Calculated properties

Task: estimate the SOGGA result for SrGaSiH (P3m1) (-2.4% biaxial strain in the (10-10) plane).
Answer: E$_{strain}$ 8.182 meV atom⁻¹ and avg. in-plane stress (+ = tension) -3.137 GPa

Task: estimate the DFT-PBEsol result for Ba3ZrTi2O9 (Amm2) (+0.5% biaxial strain in the (001) plane).
Answer: E$_{strain}$ 0.581 meV atom⁻¹ and avg. in-plane stress (+ = tension) 1.699 GPa

Q: What does DFT-r2SCAN give for TaP (I4$_{1}$md, no. 109) (ε = +2% along [001], all other strain components zero)?
A: The E$_{strain}$ is 5.750 meV atom⁻¹ and the uniaxial stress (tension positive) is 5.925 GPa.

Q: What does PET-MAD-S 1.6 (machine-learned potential) give for Ti$_{2}$NbWC$_{3}$ (Cm, no. 8) (+2.4% (001) biaxial strain, out-of-plane dimension fixed)?
A: The E$_{strain}$ is 19.94 meV atom⁻¹ and the avg. in-plane stress (+ = tension) is 10.94 GPa.

Q: What does r2SCAN+D3(BJ) give for Bi$_{4}$As$_{2}$Se$_{3}$ (P-3m1, no. 164) (ε = +1.5% along [1-100], all other strain components zero)?
A: The E$_{strain}$ is 1.926 meV atom⁻¹ and the uniaxial stress (tension positive) is 1.496 GPa.

Task: estimate the PET-OMat-S+D3(BJ) (machine-learned potential) result for C7H7ClO4 (P-1) (+3% biaxial strain in the (010) plane).
Answer: E$_{strain}$ 1.105 meV atom⁻¹ and avg. in-plane stress (+ = tension) 0.502 GPa

Task: estimate the EAM (force field) result for Pt (Fm-3m, no. 225) (-1.2% axial strain in the [001] direction).
Answer: E$_{strain}$ 0.284 meV atom⁻¹ and uniaxial stress (tension positive) -0.484 GPa

Task: estimate the DFT-r2SCAN result for Pb$_{7}$SnS$_{6}$Se$_{2}$ (P2/m, no. 10) ((100) biaxial strain, ε = +1.5%).
Answer: E$_{strain}$ 3.821 meV atom⁻¹ and avg. in-plane stress (+ = tension) 1.530 GPa